Simulation summary

* amorphous indium zinc oxide with an atomic In:Zn ratio of 1:5, O atom (bonded to 1 In and 3 Zn; 2.52 Å from the defect) at interstitial H (charge -1; as a hydroxyl; nearest metals Zn at 2.4 Å, Zn at 2.4 Å, In at 2.6 Å, Zn at 2.7 Å and In at 2.9 Å): DFT (r2SCAN) (remark: not checked against measurements; a learned potential made the glass; it may ionize in a larger cell; metals trap two of the electrons, and in HSE06 such forms are almost never as stable as charge +1; without the cell's charged background, about 0.2 eV higher per unit of positive charge; with the core hole its sign may differ) initial-state O 1s binding-energy shift (relative to its element's mean in the defect-free film) -0.13 eV, initial-state O 1s binding-energy shift (relative to the same atom without the defect) -0.02 eV